Computed values

When TiVO4 [Pc] is calculated with r2SCAN+U, the volume is 9.1 Å^3/atom.
When AuIBr [P-1, #2] is calculated with optB86b-vdW, the volume is 32.0 Å^3/atom.
When B3O4F [Pca2_1, #29] is calculated with r²SCAN, the volume is 8.3 Å^3/atom.
When ZnFeO3 [P-1, #2] is calculated with r2SCAN+U, the volume is 10.1 Å^3/atom.
We ran r²SCAN on K2BaBr6 [P4/mmm, #123] (nonmagnetic calculation) and found that its volume is 39.9 Å^3/atom.
When Lu2CdO4 [Fd-3m, #227] is calculated with r2SCANh, the volume is 14.6 Å^3/atom.
We ran r²SCAN on RbAgHfF6 [Cmcm, #63] and found that its volume is 16.1 Å^3/atom.
When Ca3La2Ge3 [P63/mcm] is calculated with r²SCAN, the volume is 30.0 Å^3/atom.